DFT results

r2SCAN with independent particles and G0W0's gap, at 1550 nm run on lithium niobite (LiNbO2) (P63/mmc, hexagonal), gap: G0W0, wavelength: 1550, thickness: 500 finished: refractive index at 1550 nm (for photon energies below the direct gap) = 2.81, birefringence Δn at 1550 nm for a photon energy below the direct gap = 0.984